r2SCAN+D3(BJ)-ATM gives γ-Si3N4 (Fd-3m) a highest zone-center phonon frequency of the computed cell of 989.5 cm^-1.

GGA-PBEsol gives the (11-20) surface of ferroelectric LiTaO3 (R3c) (10.3 Å film) an E_vac − E_VBM of 6.8 eV.

GGA-PBE gives a (101)-oriented tetragonal ordered Sr0.5Ba0.5H2 surface (P4/mmm) (3.5 Å thick film) a height difference between the highest and lowest nuclei in the film of 1.789 Å and a min. internuclear distance of 2.527 Å.

GGA-PBEsol gives a (11-20)-oriented trigonal InGaNSb surface (P3m1) (3.9 Å thick film) an EA of 3.6 eV.

PBE+D3(BJ) predicts that a Cl dopant on a S site (Cl_S) in hexagonal HfSTe (P-6m2) (substituted fraction x = 1/8) has a substitution energy of -0.4 eV.

GGA-PBEsol predicts that cubic ordered K0.5Na0.5Ta0.5Nb0.5O3 (F-43m) has a cell volume per atom of 12 Å3/atom.

HSE06@PBE gives a 2D slab of 1T-HfSe2 (2 monolayers) a calculated band-gap energy of 1.2 eV. When bulk HfSe2 (CdI2 type, P-3m1) is measured, the band gap is 1.13 eV (indirect, optical absorption).

r²SCAN predicts that a neutral Co interstitial (Co_i) in fcc Co (27-atom supercell) has a density of states within about 0.4 eV of the Fermi energy of 0.803 states/eV per atom, a spin polarization near the Fermi level of -68.12 %, a net magnetic moment of the simulation cell (spin only) of 49.33 μ_B and a maximum local spin moment of 1.907 μ_B.

LDA predicts that a (11-20)-oriented trigonal ordered Ga0.5Al0.5N surface (P3m1) (6.3 Å thick film) has an EA of 3.9 eV.

PBE+D3(BJ) gives monoclinic niobium tungsten oxide (NbWO4) (Cm) a cell volume per atom of 12 Å3/atom.

GGA-PBEsol gives Na3LiGa4S8 (P-4) a cell volume per atom of 22 Å3/atom.

rSCAN gives a Sn dopant on a Ga site (Sn_Ga) in trigonal indium gallium telluride (In2GaTe3) (P-3m1) (substituted fraction x = 1/4) a density of states within about 0.4 eV of the Fermi energy of 0.424 states/eV per atom.